DFT results

AM05 predicts that CaIn$_{2}$Si$_{2}$ (space group P4mm) (-1% biaxial strain parallel to (001)) has a strain energy per atom of 1.833 meV atom⁻¹ and an average in-plane stress (σ$_{xx}$ + σ$_{yy}$)/2 (tensile > 0) of -1.085 GPa.

PET-OMAD-S (machine-learned potential) gives GaAl$_{3}$N$_{4}$ (space group Cm) (-1.5% biaxial (001) strain at constant perpendicular cell length) a strain energy per atom of 6.985 meV atom⁻¹ and an average in-plane stress (σ$_{xx}$ + σ$_{yy}$)/2 (tensile > 0) of -7.204 GPa.

GGA-PBEsol gives Tl$_{2}$Ga$_{2}$SeTe$_{3}$ (space group Fmm2) (+2% biaxial (100) strain at constant perpendicular cell length) a strain energy per atom of 3.876 meV atom⁻¹ and an average in-plane stress (σ$_{xx}$ + σ$_{yy}$)/2 (tensile > 0) of 1.119 GPa.

PET-MAD-S 1.6 (machine-learned potential) gives Pd8PI (space group P-4) (-1% uniaxial strain along [110]) a strain energy per atom of 0.611 meV atom⁻¹ and an axial stress under uniaxial loading (tensile positive) of -1.179 GPa.

PET-OMAD-S (machine-learned potential) predicts that BiGaO$_{3}$ (space group R3c) (-2.25% biaxial strain parallel to (0001)) has a strain energy per atom of 13.51 meV atom⁻¹ and an average in-plane stress (σ$_{xx}$ + σ$_{yy}$)/2 (tensile > 0) of -8.169 GPa.

LDA gives RhIr$_{3}$O$_{8}$ (space group Cmmm) (+2% biaxial (001) strain at constant perpendicular cell length) (remark: doubtful) a strain energy per atom of 14.60 meV atom⁻¹.

MACE-MPA-0 (machine-learned potential) gives SnGeSeTe (space group R3m) (-1.5% biaxial strain parallel to (0001)) (remark: doubtful: it relaxed to a cell whose proportions differ from the given one's by over 8%) a strain energy per atom of 1.961 meV atom⁻¹ and an average in-plane stress (σ$_{xx}$ + σ$_{yy}$)/2 (tensile > 0) of -0.738 GPa.

GFN1-xTB (tight binding) predicts that Sn$_{2}$PbSi$_{5}$ (space group Pm) (+3.6% biaxial (001) strain at constant perpendicular cell length) has a strain energy per atom of 29.06 meV atom⁻¹ and an average in-plane stress (σ$_{xx}$ + σ$_{yy}$)/2 (tensile > 0) of 4.431 GPa.

PBE+D3(BJ) predicts that WMoS$_{2}$Se$_{2}$ (space group P3m1) (+1.2% biaxial strain parallel to (0001)) has a strain energy per atom of 4.188 meV atom⁻¹ and an average in-plane stress (σ$_{xx}$ + σ$_{yy}$)/2 (tensile > 0) of 2.955 GPa.

EAM (force field) predicts that PdAu (space group R-3m) (+2.4% uniaxial strain along [1-100]) has a strain energy per atom of 2.685 meV atom⁻¹ and an axial stress under uniaxial loading (tensile positive) of 2.241 GPa.

EAM (force field) predicts that WMoCo6 (space group P-6m2) (+3% uniaxial strain along [11-20]) has a strain energy per atom of -54.42 meV atom⁻¹ and an axial stress under uniaxial loading (tensile positive) of -7.428 GPa.

PBE+D3(BJ) predicts that MoSeTe (space group R3m) (+2.4% biaxial (0001) strain at constant perpendicular cell length) has a strain energy per atom of 13.80 meV atom⁻¹ and an average in-plane stress (σ$_{xx}$ + σ$_{yy}$)/2 (tensile > 0) of 4.254 GPa.

CHGNet 0.3.0 (machine-learned potential) predicts that HfSiC$_{2}$ (space group P6$_{3}$mc) (uniaxial strain ε = -3% along [11$\bar{2}$0]) has a strain energy per atom of 7.954 meV atom⁻¹ and an axial stress under uniaxial loading (tensile positive) of -6.825 GPa.

LDA gives MgZnO$_{2}$ (space group P$\bar{6}$m2) (-1.5% biaxial (10$\bar{1}$0) strain at constant perpendicular cell length) a strain energy per atom of 6.273 meV atom⁻¹ and an average in-plane stress (σ$_{xx}$ + σ$_{yy}$)/2 (tensile > 0) of -5.460 GPa.

GGA-PBEsol gives Li$_{8}$SnO$_{6}$ (space group R$\bar{3}$) (+2% biaxial strain parallel to (10$\bar{1}$0)) a strain energy per atom of 3.730 meV atom⁻¹ and an average in-plane stress (σ$_{xx}$ + σ$_{yy}$)/2 (tensile > 0) of 3.821 GPa.

SevenNet-l3i5 (machine-learned potential) predicts that CdZnSn$_{2}$O$_{6}$ (space group R3) (+1.5% biaxial strain parallel to (10$\bar{1}$0)) has a strain energy per atom of 2.917 meV atom⁻¹ and an average in-plane stress (σ$_{xx}$ + σ$_{yy}$)/2 (tensile > 0) of 2.245 GPa.

MACE-MPA-0 (machine-learned potential) gives Sr$_{2}$InVO$_{6}$ (space group Fm$\bar{3}$m) (under +0.75% shear between [110] and [001]) a strain energy per atom of 0.138 meV atom⁻¹ and a τ$_{shear}$ of 0.448 GPa.

PET-OMAD-S (machine-learned potential) predicts that Sn$_{2}$Si$_{3}$Ge$_{5}$ (space group R3m) (uniaxial strain ε = +1.5% along [0001]) has a strain energy per atom of 1.745 meV atom⁻¹ and an axial stress under uniaxial loading (tensile positive) of 1.546 GPa.

r²SCAN gives Cd$_{2}$V$_{2}$O$_{7}$ (space group C2/m) (-3.6% biaxial (001) strain at constant perpendicular cell length) (remark: doubtful) a strain energy per atom of 25.69 meV atom⁻¹.

CHGNet 0.3.0 (machine-learned potential) predicts that CuSn$_{4}$ (space group Ccce) (+1% biaxial strain parallel to (001)) has a strain energy per atom of 0.366 meV atom⁻¹ and an average in-plane stress (σ$_{xx}$ + σ$_{yy}$)/2 (tensile > 0) of 0.215 GPa.

GFN1-xTB (tight binding) predicts that Ti$_{2}$VC$_{3}$ (space group Immm) (+1% biaxial strain parallel to (100)) has a strain energy per atom of 2.530 meV atom⁻¹ and an average in-plane stress (σ$_{xx}$ + σ$_{yy}$)/2 (tensile > 0) of 4.458 GPa.

r²SCAN predicts that Ba$_{3}$ZrTi$_{2}$O$_{9}$ (space group Pmm2) (+1.2% biaxial strain parallel to (001)) has a strain energy per atom of 3.651 meV atom⁻¹ and an average in-plane stress (σ$_{xx}$ + σ$_{yy}$)/2 (tensile > 0) of 3.765 GPa.

GGA-PBE gives Zn$_{2}$SnSiO$_{6}$ (space group R3) (+3% biaxial strain parallel to (0001)) (remark: doubtful) a strain energy per atom of 21.39 meV atom⁻¹.

MACE-MPA-0 (machine-learned potential) predicts that cubic Mn$_{3}$Ga (space group Fm$\bar{3}$m) (uniaxial strain ε = +4.5% along [110]) has a strain energy per atom of 12.39 meV atom⁻¹ and an axial stress under uniaxial loading (tensile positive) of 7.554 GPa.

rigid-ion Morse (force field) predicts that CaZrO3 (space group P3m1) (-1% biaxial strain in the (0001) plane) has a strain energy per atom of 3.106 meV atom⁻¹ and an average in-plane stress (σ$_{xx}$ + σ$_{yy}$)/2 (tensile > 0) of -3.933 GPa.

PET-MAD-S 1.6 (machine-learned potential) predicts that Na$_{3}$LiNb$_{4}$O$_{12}$ (space group C2) (+1.5% biaxial (001) strain at constant perpendicular cell length) has a strain energy per atom of 4.774 meV atom⁻¹ and an average in-plane stress (σ$_{xx}$ + σ$_{yy}$)/2 (tensile > 0) of 3.744 GPa.

GGA-PBE gives SiC$_{7}$ (space group P$\bar{4}$3m) (+1.6% biaxial strain parallel to (001)) a strain energy per atom of 8.489 meV atom⁻¹ and an average in-plane stress (σ$_{xx}$ + σ$_{yy}$)/2 (tensile > 0) of 11.99 GPa.

r²SCAN predicts that Ga$_{8}$SnGeO$_{16}$ (space group P$\bar{1}$) (-1% biaxial strain parallel to (010)) has a strain energy per atom of 2.283 meV atom⁻¹ and an average in-plane stress (σ$_{xx}$ + σ$_{yy}$)/2 (tensile > 0) of -3.085 GPa.

PET-OMat-S (machine-learned potential) gives Ga$_{3}$AlN$_{4}$ (space group P$\bar{4}$3m) (+1% biaxial strain parallel to (110)) a strain energy per atom of 2.813 meV atom⁻¹ and an average in-plane stress (σ$_{xx}$ + σ$_{yy}$)/2 (tensile > 0) of 3.854 GPa.

SevenNet-l3i5 (machine-learned potential) gives Ga4P3N (space group Cm) (+2.4% biaxial strain in the (010) plane, other dimensions held) a strain energy per atom of 11.76 meV atom⁻¹ and an average in-plane stress (σ$_{xx}$ + σ$_{yy}$)/2 (tensile > 0) of 4.054 GPa.

MS2 gives rock-salt InN (space group Fm-3m) (-2.25% biaxial strain in the (001) plane, other dimensions held) a strain energy per atom of 24.67 meV atom⁻¹ and an average in-plane stress (σ$_{xx}$ + σ$_{yy}$)/2 (tensile > 0) of -12.98 GPa.

PET-OMat-S+D3(BJ) (machine-learned potential) gives WMoS$_{3}$Se (space group P3m1) (uniaxial strain ε = -1.5% along [0001]) a strain energy per atom of 0.784 meV atom⁻¹ and an axial stress under uniaxial loading (tensile positive) of -0.971 GPa.